According to rev-vdW-DF2//r2SCAN+rVV10, the reaction C5H9O2* + H2O → tBuCOOH + OH* at a full inhibitor layer of pivalic acid (bound by tBuCOOH + OH* → C5H9O2* + H2O; 2.8 per nm²) on OH-terminated amorphous SiO2 (4.1 OH nm⁻²) (1.45 nm² cell) (remark: r2SCAN+rVV10 missed its lab check on layers' densities and losses; a higher saddle may lie on the way; one patch of a glass that a learned potential made; the slab has a lower form) has an activation barrier (from the adsorbed state) of 0.73 eV and a transition-state energy (relative to the separated reactants) of 0.26 eV.